Computed values

At the DFT (LDA) level, Mo_W^{0} (site 1 of 2) in a sheet of MoW2S6 (supercell of 27 atoms) shows a thickness excluding van der Waals radii of 3.113 Å, an average displacement of first-nearest-neighbor atoms away from the defect site of -0.002 Å and a maximum host-atom displacement of 0.004 Å.
According to DFT-PBEsol, a (110) slab of orthorhombic Ni2FeMn (space group #47) (d_slab = 4.0 Å) (remark: not the ground state) has an electronic DOS in a window of about ±0.2 eV centered on the Fermi energy of 0.958 states/eV per atom, a spin polarization near E_F of -48.76 % and a maximum site-projected spin moment of 3.498 Bohr magnetons.
At the DFT-r2SCAN level, a (0001) slab of rhombohedral Ag (space group #166) (d_slab = 21.8 Å) (remark: doubtful: it includes the strain energy of another functional's geometry) shows a surface energy σ of 0.92 J/m2. Measurements on Ag (Fm-3m) find a mean surface energy of 1.14 J/m².
According to optB88-vdW, Cu_i^{0} in trigonal Ge11Si (space group #156) (supercell of 36 atoms) (remark: doubtful) has a net μ_spin per cell of 0.325 Bohr magnetons and a maximum site-projected spin moment of 0.046 Bohr magnetons.
At the WC level, the (001) surface of rock-salt InN (space group Fm-3m) (4.6 Å film) shows an electronic DOS in a window of about ±0.2 eV centered on the Fermi energy of 0.097 states/eV per atom.
According to DFT-PBEsol, the (11-20) surface of CdSnP2 (space group R3m) (8.3 Å film) has an avg. NN distance r_NN of 2.478 Å, a slab thickness d between the centres of the outermost atoms of 7.207 Å and a smallest interatomic separation of 2.411 Å.
According to DFT-PBE, a (110) slab of cubic W (space group #229) (d_slab = 11.3 Å) has an avg. NN distance r_NN of 2.706 Å, a slab thickness d between the centres of the outermost atoms of 8.862 Å and a smallest interatomic separation of 2.693 Å.
According to DFT-PBE, Te substituting for As in Al2PAs (space group R3m) (1 in 7) has a substitution energy of 1.23 eV.
At the DFT (LDA) level, trigonal MoW2 (space group #164) shows an electronic DOS in a window of about ±0.4 eV centered on the Fermi energy of 0.530 states/eV per atom.
At the DFT-PBE level, monoclinic AlGaIn2Sb2As2 (space group #8) shows a mixing enthalpy with respect to Cm In2GaAlSb4 and Cm In2GaAlAs4 of 17.41 meV atom⁻¹.
At the PET-OMAD-S (machine-learned potential) level, monoclinic ZrAsPS6 (space group #6) shows a mean atomic volume of 25.4 Å³/atom.
According to DFT-PBEsol, Co_Ru in trigonal NiRu2 (space group #164) (25% Co substitution) has an electronic DOS in a window of about ±0.4 eV centered on the Fermi energy of 1.351 states/eV per atom, a spin polarization near E_F of -10.85 %, a net μ_spin per cell of 1.935 Bohr magnetons and a maximum site-projected spin moment of 1.474 Bohr magnetons.